Within r²SCAN+rVV10, C21H16ClNO (P-1) is found to have a nitrogen 2p occupation number per atom of 3.7, a centre of gravity of the occupied N 2p states with respect to the top of the valence band of -6.24 eV, a chlorine 3p occupation number per atom of 5.1 and a centre of gravity of the occupied Cl 3p states with respect to the top of the valence band of -3.56 eV. SrPdAuIn2 (P4/nmm) was studied in DFT (r2SCAN), where its palladium 4d occupation number per atom equals 9.4, its DOS-weighted average of E − EF over occupied Pd 4d states equals -3.00 eV, its gold 5d occupation number per atom equals 9.6, its DOS-weighted average of E − EF over occupied Au 5d states equals -4.85 eV, its indium 5s occupation number per atom equals 1.4 and its DOS-weighted average of E − EF over occupied In 5s states equals -5.60 eV. Ca2ScPd4Sn3 (P-4m2) was studied in DFT (r2SCAN), where its scandium 3d occupation number per atom equals 1.7, its DOS-weighted average of E − EF over occupied Sc 3d states equals -2.08 eV, its palladium 4d occupation number per atom equals 9.4, its DOS-weighted average of E − EF over occupied Pd 4d states equals -3.38 eV, its tin 5s occupation number per atom equals 1.5 and its DOS-weighted average of E − EF over occupied Sn 5s states equals -7.71 eV. Within r²SCAN+rVV10, C22H28Cd2Cl2N4O6 (P-1) is found to have a nitrogen 2p occupation number per atom of 3.7, a centre of gravity of the occupied N 2p states with respect to the top of the valence band of -5.17 eV, a hydrogen 1s occupation number per atom of 0.7, a centre of gravity of the occupied H 1s states with respect to the top of the valence band of -5.58 eV, a cadmium 4d occupation number per atom of 10 and a centre of gravity of the occupied Cd 4d states with respect to the top of the valence band of -6.58 eV.